(10-10)-oriented w-AlN surface, t_film = 13.5 Å / TPSS / valence band maximum below the vacuum level 5.61 eV [lab value: AlN (P63mc): ionisation energy 9.5 eV (air-exposed epitaxial film, unchanged after sputter and anneal, synchrotron ARUPS)]